Formula & Symmetry & Functional & Result \\
\hline
Zr2SnP & P63/mmc & DFT (PBEsol) & average DOS within approximately ±0.2 eV of the Fermi level 0.680 states/eV per atom \\
Mn2Fe3Al & P4/mmm & PET-OMat-S (machine-learned potential) & bulk modulus B 206 GPa \\